Simulation summary

| crystal | space group | case | functional | theoretical energy band gap [eV] |
|---|---|---|---|---|
| VNbO4 | Cmmm | +1.5% biaxial strain in the (001) plane, other dimensions held | DFT (PBEsol) | 0.00 |
| La2P2TeZn | P-6m2, no. 187 | +1.5% biaxial strain parallel to (0001) | PBE0@PBE | 2.67 |